r2SCAN gives NbHf₂BiO₈ (P1) a net spin moment of 0.0 Bohr magnetons per atom.
r2SCAN+rVV10 predicts that CsNaS3 (Cmc21) has a net spin moment of 0.0 Bohr magnetons per atom.
r2SCAN predicts that V7O15 (P1) (remark: the magnetic order is undecided) has a net spin moment of 0.1 Bohr magnetons per atom.
r2SCAN predicts that Ba5SrO2(CO4)2 (P2/c) has a net spin moment of 0.0 Bohr magnetons per atom.